First-principles data

| Compound | Symmetry | Method | Magnetization M [Bohr magnetons per atom] |
|---|---|---|---|
| intermetallic Ir6Sn5Bi | P31m | r2SCAN | 0.00 |
| barium chromium oxide Ba3CrO5 | P4/ncc | r2SCAN+U | 0.00 |
| NaNiAl4As2 | R-3m | r2SCAN | 0.00 |
| ThCu2P2 | P-3m1 | LAK | 0.00 |